Simulation summary

Compound, Symmetry, Theory, Remark, E_f [eV atom⁻¹], expt.
cubic CuMgPdZn, F-43m, HSE06 hybrid DFT, doubtful: it includes the strain energy of another functional's geometry, -0.45, -
tetragonal HfZn3Zr4, P4/mmm, r²SCAN-L, doubtful: it relaxed to a cell whose proportions differ from the given one's by over 8%, -0.21, -
Hf3C2P, P-3m1, r2SCAN meta-GGA, -, -1.21, -
hexagonal AsBaLi, P63/mmc, PET-MAD-S 1.6 (machine-learned potential), -, -1.20, -
MgAu2ZnSn, P3m1, PET-MAD-S 1.6 (machine-learned potential), -, -0.28, -
Cd2SnPbPAs3, P1, r2SCAN meta-GGA, -, -0.13, -
tetragonal Ba3InO5, I4/mcm, MACE-MPA-0 (machine-learned potential), -, -2.23, -
hexagonal Ge2PW6, P-62m, r2SCAN meta-GGA, -, 0.16, -
monoclinic Br4Cl2CsLiSn, C2, rev-vdW-DF2, -, -1.40, -
Zr2TiPt, P4/mmm, r²SCAN+rVV10, doubtful: it includes the strain energy of another functional's geometry, -0.56, -
monoclinic As2CaO8Sn, C2/m, PBEsol+D3(BJ), doubtful: it includes the strain energy of another functional's geometry, -1.75, -
monoclinic Ge6S2Se3Te, C2/m, DFT (PBEsol), -, -0.21, -
tetragonal NiSi3Ta8, P422, r2SCAN meta-GGA, -, -0.55, -
m-hafnium(IV) oxide, -, WC, -, -3.70, "formation enthalpy -1144.7 kJ/mol (monoclinic, 298 K)"
tetragonal beryllium telluride, P42/mnm, r²SCAN+D3(BJ), -, -0.37, -
cubic CaF6Rb2Zn, Fm-3m, r2SCAN meta-GGA, -, -3.29, -
trigonal CsP2RbZn2, P-3m1, vdW-DF3-opt2, -, -0.46, -
trigonal AgAuCuIn2, P3m1, DFT (PBEsol), -, -0.05, -
tetragonal ordered Sn0.8Ge0.1Si0.1, I-4, HSE06 hybrid DFT, -, 0.05, -
tetragonal InMgSc2, P4/mmm, DFT-LDA, -, -0.35, -
orthorhombic AgIn4Zn3Zr4, Imm2, r2SCAN meta-GGA, -, -0.33, -
cubic AuCuGaMg, F-43m, BLYP, -, -0.25, -
SrSn2S3, I4/mmm, PET-OMAD-S (machine-learned potential), -, -1.04, -
orthorhombic AlCo4GeIn2, Pmmm, r2SCAN meta-GGA, -, 0.05, -